DFT results

* polar o-Hf0.5Zr0.5O2 with 6.25% of the cations replaced by Sc and 1.56% of the O sites left vacant as compensation, (001) film, equibiaxial strain -2%, one SQS realization, cell contents Hf15Zr15Sc2O63: r2SCAN+rVV10 effective coordination number of oxygen 3.4, average bond length of O 2.118 Å
* polar orthorhombic (Pca21) Hf0.5Zr0.5O2 with Zn on 9.38% of the cation sites and compensating vacancies on 4.69% of the O sites, stress-free, one quasi-random Zr15Hf14Zn3O61 cell: r2SCAN+rVV10 effective coordination number of oxygen 3.4, average bond length of O 2.124 Å
* polar o-Hf0.5Zr0.5O2 with 12.5% of the cations replaced by Gd and 3.12% of the O sites left vacant as compensation, zero pressure, one Hf14Zr14Gd4O62 SQS: r2SCAN+rVV10 effective coordination number of oxygen 3.3, average bond length of O 2.146 Å
* polar Pca2₁ phase of Hf0.5Zr0.5O2 with 6.25 cat.% Sn, (001) film, equibiaxial strain 0%, one SQS realization, cell contents Hf15Zr15Sn2O64: r2SCAN+rVV10 effective coordination number of oxygen 3.4, average bond length of O 2.136 Å
* monoclinic P21/c ZrO2 co-doped with Lu (12.5%) and Nb (12.5%) on the cation sublattice, zero pressure, one Zr24Lu4Nb4O64 SQS: r2SCAN+rVV10 effective coordination number of oxygen 3.4, average bond length of O 2.133 Å
* tetragonal (P42/nmc) Hf0.5Zr0.5O2 doped with 12.5 at.% Ce (cation basis), epitaxially strained to the (001) plane of the polar phase at -2% biaxial strain, in its own lowest-energy orientation, single Hf14Zr14Ce4O64 SQS: r2SCAN+rVV10 effective coordination number of oxygen 3.3, average bond length of O 2.160 Å
* non-polar orthorhombic (Pbcn) Hf0.25Zr0.75O2 with Ce on 3.12% of the cation sites, stress-free, one quasi-random Zr24Hf7CeO64 cell: r2SCAN+rVV10 effective coordination number of oxygen 2.9, average bond length of O 2.096 Å
* polar orthorhombic (Pca21) Hf0.5Zr0.5O2 with Al on 6.25% of the cation sites and compensating vacancies on 1.56% of the O sites, clamped to the polar phase's (001) plane at +2% biaxial strain, in its own lowest orientation, one quasi-random Hf15Zr15Al2O63 cell: r2SCAN+rVV10 effective coordination number of oxygen 3.2, average bond length of O 2.117 Å
* La/Si co-doped ZrO2 (12.5/6.25 cat.%, antipolar o-phase, Pbca) with 3.12% of its O sites vacant for charge balance, zero pressure, one Zr26La4Si2O62 SQS: r2SCAN+rVV10 effective coordination number of oxygen 2.9, average bond length of O 2.094 Å
* Hf0.5Zr0.5O2 in the orthorhombic Pbcn structure with 3.12% Ge substitution on the cation sublattice, zero pressure, one Zr16Hf15GeO64 SQS: r2SCAN+rVV10 effective coordination number of oxygen 2.9, average bond length of O 2.080 Å
* zinc-blende GaN co-doped with 4.17% Zn on the cation sublattice and 4.17% O on the anion sublattice, zero pressure, one Ga46Zn2N46O2 SQS: r2SCAN+rVV10 effective coordination number of oxygen 3.8, average bond length of O 1.996 Å
* wurtzite AlN carrying Ca on the cation sublattice at 8.33% site occupancy and O on the anion sublattice at 8.33% site occupancy, zero pressure, one Al44Ca4N44O4 SQS: r2SCAN+rVV10 effective coordination number of oxygen 3.2, average bond length of O 1.883 Å
* P42/nmc-phase Hf0.5Zr0.5O2 whose cation sites are 12.5% B and whose O sites are 3.12% vacant, the vacancies compensating the dopant, zero pressure, one Hf14Zr14B4O62 SQS: r2SCAN+rVV10 (remark: the tetragonal cell is distorted, and is tetragonal only on average) effective coordination number of oxygen 2.7, average bond length of O 1.967 Å
* polar orthorhombic (Pca21) Hf0.5Zr0.5O2 with Ca on 3.12% of the cation sites and compensating vacancies on 1.56% of the O sites, clamped to the polar phase's (001) plane at -1% biaxial strain, in its own lowest orientation, one quasi-random Zr16Hf15CaO63 cell: r2SCAN+rVV10 effective coordination number of oxygen 3.4, average bond length of O 2.129 Å
* zinc blende Ga0.75Sc0.25N with O on 6.25% of the anion sites and compensating vacancies on 2.08% of the cation sites, zero pressure, one Ga35Sc12N45O3 SQS: r2SCAN+rVV10 effective coordination number of oxygen 3.0, average bond length of O 1.942 Å
* polar o-Hf0.5Zr0.5O2 with 6.25% of the cations replaced by Ba and 3.12% of the O sites left vacant as compensation, (111) film, equibiaxial strain +2%, one SQS realization, cell contents Hf15Zr15Ba2O62: r2SCAN+rVV10 (remark: the polar phase is strongly distorted) effective coordination number of oxygen 3.2, average bond length of O 2.139 Å
* tetragonal (P42/nmc) ZrO2 with Ga on 12.5% of the cation sites and Nb on 12.5% of the cation sites, stress-free, one quasi-random Zr24Ga4Nb4O64 cell: r2SCAN+rVV10 (remark: the tetragonal cell is distorted, and is tetragonal only on average) effective coordination number of oxygen 2.9, average bond length of O 2.079 Å
* Pca2₁ HfO2 with La on 12.5% and W on 6.25% of the cation sites, zero pressure, one Hf26La4W2O64 SQS: r2SCAN+rVV10 effective coordination number of oxygen 3.1, average bond length of O 2.118 Å
* t-phase HfO2 (space group P42/nmc) with 3.12 cation% Si and 3.12 cation% Ti, zero pressure, one Hf30SiTiO64 SQS: r2SCAN+rVV10 (remark: the tetragonal cell is distorted, and is tetragonal only on average) effective coordination number of oxygen 3.1, average bond length of O 2.090 Å
* tetragonal (P42/nmc) HfO2 with Y on 6.25% of the cation sites and Ta on 6.25% of the cation sites, stress-free, one quasi-random Hf28Y2Ta2O64 cell: r2SCAN+rVV10 (remark: the tetragonal cell is distorted, and is tetragonal only on average) effective coordination number of oxygen 3.2, average bond length of O 2.129 Å
* orthorhombic antipolar Hf0.5Zr0.5O2 (space group No. 61, Pbca) containing ytterbium on 18.8% of its cation sites and charge-balancing oxygen vacancies on 4.69% of its O sites, zero pressure, one Hf13Zr13Yb6O61 SQS: r2SCAN+rVV10 (remark: a more distorted form of the stress-free antipolar phase is lower) effective coordination number of oxygen 3.4, average bond length of O 2.151 Å
* polar o-Hf0.5Zr0.5O2 with 3.12% of the cations replaced by Ba and 1.56% of the O sites left vacant as compensation, (111) film, equibiaxial strain -1%, one SQS realization, cell contents Zr16Hf15BaO63: r2SCAN+rVV10 effective coordination number of oxygen 3.3, average bond length of O 2.130 Å
* layered hexagonal (held flat) AlN with Zn on 8.33% of the cation sites and O on 8.33% of the anion sites, stress-free, one quasi-random Al44Zn4N44O4 cell: r2SCAN+rVV10 effective coordination number of oxygen 3.9, average bond length of O 1.961 Å
* polar o-Hf0.5Zr0.5O2 with 12.5% of the cations replaced by Y and 3.12% of the O sites left vacant as compensation, (001) film, equibiaxial strain -2%, one SQS realization, cell contents Hf14Zr14Y4O62: r2SCAN+rVV10 effective coordination number of oxygen 3.4, average bond length of O 2.130 Å